Computed values

dangling bond of N3≡Ga• type near the SiO<sub>2</sub> interface with both polar faces of GaN, 0.7 Å into the GaN from interface 1, the Ga face, (0001), of GaN against SiO2, total charge 0, reaction: Ga• + H2S → Ga-SH + H; HSE (remark: one path at one site in one model; the dangling bond's spin starts on another atom; the released atom ends up bonded, not free; not checked against measurements); energy of the initial state relative to the neutral dangling bond alone and H2S in the gas 0.36 eV; energy of the final state relative to the neutral dangling bond alone and H2S in the gas 0.96 eV